Calculated properties

According to r2SCAN meta-GGA, Ba1 C1 Cs1 F1 O3 [P6̄m2, hexagonal] (remark: doubtful) has a harmonic average of the effective mass of holes over crystal directions of 4.893 m0.
According to HSE06 hybrid DFT, Ba1 Ge2 Mg1 Pt1 [I4̄m2, tetragonal] has a DOS near EF (about ±0.2 eV) of 0.307 states/eV per atom, an arithmetic mean of the Voigt and Reuss shear moduli of 43.12 GPa, a Young's modulus (Voigt–Reuss–Hill average) of 107.1 GPa, an elastic tensor component C11 of 124.2 GPa, an elastic tensor component C12 of 36.49 GPa and an elastic tensor component C13 of 47.75 GPa.